First-principles data

| Formula | Symmetry | Case | Theory | Remark | Result |
|---|---|---|---|---|---|
| Pt(111) with 3.7×10¹⁴ cm⁻² F adsorbed on the terrace | - | etch step *PtF5 + *F → PtF6(g) (the Pt is an adatom, and takes F from the terrace), 1.07 nm² supercell | r²SCAN+rVV10 | not checked against measurements | E(adsorbed product, lowest form found) − E(reactant state) 0.16 eV |
| amorphous InGaZnO_x (In/Ga/Zn molar ratio 1/2/1) | - | interstitial H (charge 0; as H on metal; nearest metals Zn at 1.7 Å, Zn at 2.6 Å, Ga at 2.9 Å, Ga at 3.2 Å and Zn at 3.3 Å) | HSE06 | not checked against measurements; a learned potential made the glass; the structure isn't a minimum in HSE06 | E(q) − ½[E(q−1) + E(q+1)], positive when this form is never stable, hydride only at -1 2.15 eV |
| wurtzite GaN | - | niobium atom occupying a gallium lattice site (Nb_Ga), charge 0, spin 1, about C3v symmetry, nucleus: Ga with 4 N at 1.94 to 1.97 Å, 3.09 Å from the atom with the most spin, mean of 3 alike | PBEsol on HSE06 geometries | - | ⁶⁹Ga quadrupolar coupling constant C_Q -6.52 MHz; Voronoi spin population of the atom 0.018 electrons |
| orthorhombic PbZrO3 | - | interstitial cobalt atom (Co_i) | G0W0@r²SCAN + r²SCAN relaxation energies | a lower state may be missing; less sure for a partly filled d or f shell; a charge may not be stable; the host's gap is unsure; not converged with the cell's size; not checked against measurements | (1−/0) charge transition level above the VBM 3.32 eV; (3−/1−) charge transition level above the VBM 3.82 eV |
| hexagonal 4H-SiC(0001) with one OH per top-layer Si | - | ordered monolayer of the silanetriol C10H7F17O3Si (O-H* + R-Si(OH)3 → O-Si(OH)2R* + H2O, R = 1H,1H,2H,2H-perfluorodecyl), coverage 3.49 molecules nm⁻², 2 per surface cell | rev-vdW-DF2 | this kind of calculation missed its lab check; on the hexagonally stacked one of this polytype's two terraces; such changes were mostly too negative; the silanes aren't cross-linked; the uncoated slab has two close forms, which differ in work function | change in work function after coating, taken as the vacuum-level step with band bending neglected 0.90 eV |
| amorphous ternary oxide containing indium and zinc in a mole ratio of 5 to 1 | - | H atom (neighbours In at 1.75 Å (which has 4 O), In at 2.38 Å (5 O); nearest O at 2.66 and 2.88 Å) at an O vacancy holding two H (charge 0; as two H on metals; the missing O was bonded to 3 In; nearest metals In at 2.0 Å, In at 2.3 Å, In at 2.5 Å, Zn at 2.9 Å and In at 3.4 Å) | HSE06 on r²SCAN geometries | such values missed their lab check, which had only other elements; a learned potential made the glass | ²H QCC (C_Q) 0.057 MHz; electric-field-gradient (EFG) asymmetry η 0.25 |
| diamond(111), with one H on each top C atom, after replacing 9.1 H per nm² by Cl | - | reaction H(surface) + 1/2 Cl2(g) → Cl(surface) + 1/2 H2(g), 0.88 nm² supercell | HSE06//r²SCAN+rVV10 | r2SCAN+rVV10 missed its lab check on metals | coverage-averaged reaction energy, 0 → this coverage 0.61 eV |
| (0001)-oriented wurtzite-type Zn0.67Mg0.33O between Ti(0001) electrodes at zero bias | - | hcp titanium contacts strained to fit a film 8 cation layers thick, ordered alloy with the less common cation in zigzag chains, single polarization domain | r²SCAN+rVV10 | not checked against measurements | mean bulk cation–anion polar displacement along the out-of-plane direction 0.61 Å |
| (Ca, Nb) co-doped monoclinic HfO2 (P21/c) with 3.12% Ca and 6.25% Nb on the cation sites | - | σ = 0, single SQS configuration, Hf29Nb2CaO64 | LDA | not checked against measurements | ΔE vs. Pca2_1 -46.3 meV per formula unit |
| distorted cubic TaN(100) without adsorbates | - | surface N atom (bonded to 5 Ta, and to Si of the adsorbate; 0.1 Å above the adsorbate-free surface's top heavy atom) beside intact adsorbed Si(OEt)4, 0.65 nm⁻² coverage | r²SCAN on r²SCAN+rVV10 geometries | the thin slab distorts; the surface is metastable, as it has a lower form | ground-state q_Bader(N) -1.85 e; QTAIM charge of N in the presence of the core hole, including the hole's charge -1.53 e |
| third transition state (TS3) in the aqueous cleavage of the Si-Si bond of SiH2(SiH3)-SiH3, a cluster model of silicon, by OH⁻ | - | 4 further explicit waters, etchant at 1 mol/L, associative path; at this point: H transfer | B3LYP-D4/C-PCM | - | Si–Si_LG distance (LG: leaving group) 4.021 Å; imaginary-mode frequency ν_i (magnitude) 1042 cm⁻¹ |
| loss of one H atom from adsorbed CH3OH to the surface, forming CH3O* and H*, on Al-terminated NiAl(100) | - | - | RPBE//rev-vdW-DF2 | - | activation energy from the adsorbed reactant 0.31 eV; energy of the activated complex relative to the reactant in the gas phase -0.21 eV |
| fluorinated rutile GeO2(110) surface (5.6 terminal and 5.6 bridging F per nm²) after adsorption of 3.7 HF per nm² | - | 1.07 nm² supercell | r²SCAN+rVV10 | a rebuilt layer, which a real surface needn't reach; sensitive to the slab's thickness | number of broken back bonds per cell 10 |
| amorphous ternary oxide containing gallium and zinc in a mole ratio of 1 to 2 | - | Zn atom (bonded to 4 O; 3.25 Å from the defect) at an O vacancy (charge +2; the missing O was bonded to 1 Ga and 2 Zn; nearest metals Zn at 2.4 Å, Ga at 2.4 Å, Zn at 3.0 Å, Zn at 3.2 Å and Zn at 3.5 Å) | LAK on r²SCAN geometries | such values missed their lab check; a learned potential made the glass | QCC C_Q for Zn-67 17.4 MHz |
| amorphous In-Ga-Zn oxide (In:Ga:Zn = 2:3:1) | - | Ga atom (bonded to 5 O; 3.67 Å from the defect) at an O vacancy (charge +2; the missing O was bonded to 1 In, 2 Ga and 1 Zn; nearest metals Zn at 2.2 Å, Ga at 2.3 Å, Ga at 2.3 Å, In at 2.5 Å and Ga at 3.3 Å) | r²SCAN | not checked against measurements; a learned potential made the glass; includes a lasting rearrangement of the glass; without the cell's charged background, about 0.2 eV higher per unit of positive charge; with the core hole its sign may differ | Ga 1s binding energy shift without final-state effects, relative to the Ga average in the defect-free film -0.07 eV; Ga 1s binding energy shift without final-state effects, relative to the same atom in the absence of the defect 0.25 eV |
| gaseous BCl2(iPr-amd) | - | name: dichloro(N,N'-diisopropylacetamidinato)borane | ωB97X-D3(BJ) | - | vibrational zero-point energy 6.912 eV |
| h-BN | P63/mmc | N on B's site next to interstitial H, at the measured lattice, charge 0, spin 1/2, about Cs symmetry, nucleus: B with 3 N at 1.44 to 1.45 Å, 3.06 Å from the atom with the most spin, mean of 2 alike | HSE06 | - | nuclear quadrupole coupling constant of ¹¹B 3.72 MHz; EFG asymmetry (V_xx − V_yy)/V_zz 0.03; Voronoi spin population of the atom 0.000 electrons |
| BaZrO3 perovskite with 2 N on O sites and 1 oxygen vacancy per 8 f.u. | - | zero-stress geometry in P1, lowest-energy atomic arrangement found, axes chosen so that a_pc ≤ b_pc ≤ c_pc | LDA | not checked against measurements; functionals disagree on whether it's polar; includes local shifts around the defects | average polar shift of Zr in the a direction 0.005 Å; b component of the average Zr polar displacement 0.011 Å; average polar displacement of Zr along c 0.008 Å |
| non-crystalline SiO2 bearing 4.1 surface OH groups per nm² | - | reaction O-H* + Zr(NMe2)4 → O-Zr(NMe2)3* + HNMe2 (first ligand exchange), cell area 1.45 nm² | r²SCAN+rVV10 | not checked against measurements; one patch of a glass that a learned potential made | energy of adsorption of the unreacted species (exothermic taken as negative) -1.13 eV; ΔE_rxn (separated reactants → separated products, best site found) -1.89 eV |
| AlP | F-43m, #216 | substitutional Zn on the Al site at the Al-core 30° Shockley partial, Burgers vector 1/6⟨112⟩, line along ⟨110⟩, glide plane (111), core structure: glide set, with its core atoms paired along the line, one defect per 15.5 Å of line | r²SCAN | not checked against measurements; includes the potential of a charged line, which depends on the cell | charge transition level ε(+1/-1) at the dislocation core, relative to the bulk VBM 1.63 eV |
| bare zinc-blende ZnS(110) | - | Si atom (bonded to 3 C and Cl) of intact adsorbed SiMe3Cl, 0.82 nm⁻² coverage | HSE06 ΔSCF on r²SCAN+rVV10 geometries | its lab check passed, but had no case like this | Si 2p3/2 binding energy (referenced to the vacuum level of the adsorbate-free surface, calibrated to one measured line) 106.95 eV |
| amorphous In-Ga oxide (In:Ga = 1:2) | - | O atom (bonded to 1 In and 3 Ga; 3.56 Å from the defect) at an O vacancy holding one H (charge -1; as H on metal; the missing O was bonded to 3 In and 1 Ga; nearest metals Ga at 1.8 Å, In at 2.2 Å, In at 2.4 Å, In at 2.7 Å and Ga at 2.8 Å) | r²SCAN | such values missed their lab check; a learned potential made the glass; metals trap two of the electrons, and in HSE06 such forms are almost never as stable as charge +1; includes a lasting rearrangement of the glass | oxygen-17 quadrupolar coupling C_Q -3.11 MHz; electric-field-gradient (EFG) asymmetry η 0.18 |
| bare (111)-oriented iridium surface | - | C atom (bonded to H and 2 C, and to Ir of the surface; C-C 1.44 to 1.48 Å, C-surface Ir 2.23 Å) of intact adsorbed RuCp2, 0.98 nm⁻² coverage | RPBE ΔSCF on r²SCAN+rVV10 geometries | not checked against measurements; partly dissociated, with a bond stretched by over 18%; at best metastable, as a reacted form is lower | C 1s core-level shift relative to C bonded to H, 2 C and Ru in gas-phase RuCp2 (adsorbate-free surface's work function added) -0.45 eV |
| OsAl | Pm-3m, #221 | vacancy-assisted silicon migration, on the Al sublattice, in a pair with one Al vacancy | r²SCAN | not checked against measurements; in the lowest pair an atom of Os has filled the Al vacancy and left its own site empty | E_b(solute–vacancy), with E_b > 0 for attraction -0.01 eV |
| the reaction HCOOH* → CHOH* + O* on Mo(110) precovered with 2.7 CH2CHCH2 per nm² | - | 1.12 nm² cell | RPBE//rev-vdW-DF2 | - | activation energy from the adsorbed reactant 0.40 eV; coverage-induced shift of the transition-state energy from its clean-surface value, both relative to the gas phase 0.35 eV |
| clean amorphous Al2O3 surface | - | ligand transfer O* + Hacnac → O-H* + acnac* (acnac = 4-iminopent-2-en-2-olate), which hands acnac to a top Al atom (originally bonded to 3 O), 1.11 nm² supercell | r²SCAN+rVV10 | one patch of a glass that a learned potential made | O-Al separation at the saddle point (bond formed in the reaction) 1.76 Å; H-O separation at the saddle point (bond formed in the reaction) 1.14 Å; H-N separation at the saddle point (bond broken in the reaction) 1.36 Å; lower bound on the imaginary frequency of the transition state 305 cm⁻¹ |
| bare (111)-oriented palladium surface | - | surface Pd atom (bonded to 2 H and 9 Pd, and to Si of the adsorbate; 0.2 Å above the adsorbate-free surface's top heavy atom) beside reacted SiH4 (split into SiH (on Pd) and 3 × H (on Pd)), 0.95 nm⁻² coverage | r²SCAN ΔSCF on r²SCAN+rVV10 geometries | its lab check passed, but had no case like this; other products may be lower | E_B(Pd 3d5/2) (E_F = 0, calibrated to one experimental line) 336.21 eV; Pd 3d5/2 CLS relative to the substrate component 1.12 eV; Pd 3d5/2 core-level shift excluding final-state screening, relative to the same line of the substrate 0.50 eV; Pd 3d5/2 XPS shift due to final-state effects, measured from the substrate's own peak 0.62 eV |
| gas-phase dissociative ionization e⁻ + MnCp(CO)(N2) → MnCp(N2) + CO⁺ + 2 e⁻ | - | - | B2GP-PLYP-D3(BJ)//ωB97X-D3(BJ) | not checked against measurements; a ground state's spin is unsure; spin-contaminated | thermochemical threshold at 0 K 15.38 eV |
| amorphous InGaZnO_x (In/Ga/Zn molar ratio 3/1/1) | - | O atom (bonded to 3 In and 1 Ga; 3.33 Å from the defect) at interstitial H (charge +1; as a hydroxyl; nearest metals Zn at 2.4 Å, Zn at 2.4 Å, In at 2.7 Å, In at 2.9 Å and Ga at 3.0 Å) | LAK on r²SCAN geometries | such values missed their lab check; a learned potential made the glass | oxygen-17 quadrupolar coupling C_Q -2.88 MHz |
| anatase TiO2 | I41/amd | Zn on Ti's site, net spin 1 μB at charge +1 and 0 μB at charge 0 | HISS | the same atoms are lower as another defect | mass-weighted structural difference ΔQ = (Σ m_i ΔR_i²)^½ between charge states +1 and 0 2.70 amu^½ Å; maximum displacement of any atom between the q = +1 and q = 0 geometries 0.23 Å |
| amorphous Si30B8O72 (borosilicate glass, 4 B : 15 Si) | - | reaction Si-O + NH3 → Si-NH2 + H-O of one molecule with one Si-O bond, one representative site, d(Si–O) = 1.61 Å, ∠Si–O–Si = 153°, attacked Si bound to 4 O, leaving O to 2 Si | r²SCAN+rVV10 | the glass is a bond-switching model; other bonds change too | ZPE correction to the energy of the unreacted molecule next to the bond (relative to the free gas and bare glass) 0.16 eV |
| the reaction Ru(acac)2(CO)2* → Ru(CH3C(O)CHC(CH2)O)(acac)(CO)2* + H* on Ru(0001) precovered with 5.0 CH3 per nm² | - | 1.59 nm² cell, acac: acetylacetonate | r²SCAN+rVV10//rev-vdW-DF2 | the same calculation in rev-vdW-DF2 missed its lab check on clean surfaces' barriers | activation energy from the adsorbed reactant 0.03 eV; coverage-induced shift of the transition-state energy from its clean-surface value, both relative to the gas phase 1.63 eV |